First-principles data

low-density a-InGaZnO4 (ρ = 5.53 g/cm³), Ga atom (bonded to 4 O; 2.93 Å from the defect) at an O vacancy with one H 2.2 Å away (charge -1; as H on metal; the missing O was bonded to 2 In and 1 Ga; the metals nearest to the vacant site are In at 1.4 Å, In at 1.9 Å, Ga at 2.9 Å, Zn at 3.0 Å and Ga at 3.1 Å) | DFT (r2SCAN) (remark: not checked against measurements; a learned potential made the glass; it may ionize in a larger cell; metals trap two of the electrons, and in HSE06 such forms are almost never as stable as charge +1; without the cell's charged background, about 0.2 eV higher per unit of positive charge; with the core hole its sign may differ) | initial-state Ga 1s binding energy relative to the average for gallium in the defect-free film: 0.01 eV | defect-induced initial-state shift in the Ga 1s binding energy of the same atom: 0.04 eV